[DFT-LDA] TiO2:Al,Cl (rutile, 2 Al_Ti + 2 Cl_O in 8 f.u.), lowest-energy arrangement identified, zero stress, space group Cm (No. 8), axes of the ideal rutile cell with a ≤ b (remark: not checked against measurements): a-axis lattice constant = 4.756 Å, b = 4.756 Å, lattice constant c = 2.933 Å, V_cell/Z = 32.86 Å^3, maximum absolute deviation of the lattice angles α, β, γ from 90° = 7.9 deg